Computed values

InIr₂Zr (Pmmm, No. 47) was studied in DFT-r2SCAN, where its enthalpy of formation equals -0.66 eV/atom.

Within DFT-r2SCAN, L10 NiPd is found to have an enthalpy of formation of 0.04 eV/atom.

La3RhTe2 (I4/mmm) was studied in r2SCAN+rVV10, where its enthalpy of formation equals -1.43 eV/atom.

BiGeMnO₅ (C2/c, No. 15) was studied in r2SCAN+U, where its enthalpy of formation equals -1.80 eV/atom.